Calculated properties

Task: estimate the transition-state theory on optB88-vdW//r2SCAN+rVV10 (no better than guessing on published processes) result for the initial uptake of MoO2Cl2 after the inhibitor bis(dimethylamino)dimethylsilane (100 Pa; a layer with a one-molecule gap in each cell wherever it stays) on bare Mo(110) versus β-Si3N4(0001) with 6.0 OH and 6.0 NH per nm² (precursor at 10 Pa) (remark: r2SCAN+rVV10 missed its lab check on sticking probabilities; first steps on ideal surfaces, not a film's selectivity; the slab has a lower form; this approach missed its lab check on selectivity; uptake on Mo(110) is rough).
Answer: log10 of the uptake rate on Mo(110) over that on hydroxylated Si3N4 (250 °C) 4.0, log10 of the uptake rate on Mo(110) over that on hydroxylated Si3N4 (400 °C) 4.0 and log10 of the uptake rate on Mo(110) over that on hydroxylated Si3N4 (550 °C) 4.0